monoclinic Ca4STe3 (space group #13)
functional: r2SCAN+rVV10 and r2SCAN
strongest infrared line: 201 cm-1
strongest infrared line's intensity: 539 km/mol
total infrared intensity: 2606 km/mol
highest polar longitudinal frequency: 265 cm-1

orthorhombic PtF4 (platinum(IV) fluoride) (space group #43)
functional: r2SCAN
strongest infrared line: 547 cm-1
strongest infrared line's intensity: 277 km/mol
total infrared intensity: 814 km/mol
highest polar longitudinal frequency: 688 cm-1

InAlO3 (space group P63/mmc)
functional: r2SCAN
strongest infrared line: 418 cm-1
strongest infrared line's intensity: 1463 km/mol
total infrared intensity: 3576 km/mol
highest polar longitudinal frequency: 780 cm-1

Ba2Cu2CoO2S2 (space group I4/mmm)
functional: r2SCAN and PBEsol+U
strongest infrared line: 293 cm-1
strongest infrared line's intensity: 1772 km/mol
total infrared intensity: 4468 km/mol
highest polar longitudinal frequency: 488 cm-1

monoclinic CoIrO6Sr3 (space group #15)
functional: r2SCAN+U and HSE06
strongest infrared line: 571 cm-1
strongest infrared line's intensity: 866 km/mol
total infrared intensity: 6480 km/mol
highest polar longitudinal frequency: 660 cm-1

monoclinic LiO2Sm (space group #14)
functional: r2SCAN
strongest infrared line: 271 cm-1
strongest infrared line's intensity: 601 km/mol
total infrared intensity: 2914 km/mol
highest polar longitudinal frequency: 694 cm-1

LaScGeO5 (space group C2/c)
functional: r2SCAN
strongest infrared line: 540 cm-1
strongest infrared line's intensity: 1187 km/mol
total infrared intensity: 7141 km/mol
highest polar longitudinal frequency: 794 cm-1

trigonal Cu2GaInO4 (space group #164)
functional: r2SCAN
strongest infrared line: 399 cm-1
strongest infrared line's intensity: 1432 km/mol
total infrared intensity: 3849 km/mol
highest polar longitudinal frequency: 734 cm-1

triclinic Dy2O14S2Te2Zn (space group #2)
functional: r2SCAN
strongest infrared line: 1165 cm-1
strongest infrared line's intensity: 2311 km/mol
total infrared intensity: 14280 km/mol
highest polar longitudinal frequency: 1229 cm-1

Li3Y(BO3)2 (space group P21/c)
functional: r2SCAN
strongest infrared line: 1317 cm-1
strongest infrared line's intensity: 1893 km/mol
total infrared intensity: 8020 km/mol
highest polar longitudinal frequency: 1429 cm-1

hexagonal AgAuO4Y2 (space group #187)
functional: r2SCAN
strongest infrared line: 325 cm-1
strongest infrared line's intensity: 2815 km/mol
total infrared intensity: 5022 km/mol
highest polar longitudinal frequency: 680 cm-1

rutile SnO2 (space group P42/mnm)
functional: r2SCAN
strongest infrared line: 598 cm-1
strongest infrared line's intensity: 896 km/mol
total infrared intensity: 2250 km/mol
highest polar longitudinal frequency: 743 cm-1

Ba2IrTaO6 (space group Fm-3m)
functional: r2SCAN
strongest infrared line: 550 cm-1
strongest infrared line's intensity: 7153 km/mol
total infrared intensity: 12233 km/mol
highest polar longitudinal frequency: 712 cm-1

orthorhombic Ag2BaS4Sn (space group #23)
functional: r2SCAN
strongest infrared line: 176 cm-1
strongest infrared line's intensity: 315 km/mol
total infrared intensity: 1945 km/mol
highest polar longitudinal frequency: 368 cm-1

monoclinic La4N2Se3 (space group #12)
functional: r2SCAN+rVV10 and r2SCAN
strongest infrared line: 485 cm-1
strongest infrared line's intensity: 2891 km/mol
total infrared intensity: 8864 km/mol
highest polar longitudinal frequency: 587 cm-1

orthorhombic CaSeO4 (calcium selenate) (space group #64)
functional: r2SCAN
strongest infrared line: 856 cm-1
strongest infrared line's intensity: 591 km/mol
total infrared intensity: 2796 km/mol
highest polar longitudinal frequency: 956 cm-1